Calculated properties

| compound | symmetry | functional | net spin moment [μB per atom] |
|---|---|---|---|
| Fr3MoCl6 | P-31c | r²SCAN+U+rVV10 | 0.30 |
| HfFe6Ga6 | Immm | r2SCAN | 1.07 |
| YSc3 | Pmm2 | r2SCAN | 0.69 |
| Ba2Sb | Cmcm | r²SCAN+rVV10 | 0.30 |
| RbNpS2 | R-3m | r²SCAN+rVV10 | 1.00 |
| LaMgFe2Al7 | Pbam | r2SCAN | 0.00 |
| plutonia | Fm-3m | r²SCAN+U | 0.00 |
| Rb2AgVBr6 | C2/m | r²SCAN+U+rVV10 | 0.00 |
| AgCuF5 | Cmcm | r²SCAN+rVV10 | 0.14 |
| URh2Si2 | I4/mmm | r2SCAN | 0.00 |
| KAgScCl6 | C2 | r²SCAN+rVV10 | 0.00 |
| Cs3PoF8 | I-42m | r2SCAN | 0.08 |
| Ni2Pd4Cu | P1 | r2SCAN | 0.40 |
| Sb2P5O16 | Pc | r2SCAN | 0.04 |
| HfZrTi | P63/mmc | r2SCAN | 0.00 |
| Ti3TeCl7 | P3m1 | r²SCAN+U+rVV10 | 0.27 |
| CuMg30ZnO32 | P4/mmm | r2SCAN | 0.00 |
| Cr2TeSe2 | Immm | r2SCAN | 1.20 |
| Na5FeO4 | Pbca | r²SCAN+U | 0.00 |
| chromium gallium carbide | P63/mmc | r2SCAN | 0.00 |
| CaFeSnF6 | P42nm | r²SCAN+U | 0.44 |
| KAuUTe3 | Cmcm | r²SCAN+rVV10 | 0.00 |
| Ba5CrN5 | C2/m | r²SCAN+rVV10 | 0.00 |
| Ta3V2W3 | Immm | r2SCAN | 0.00 |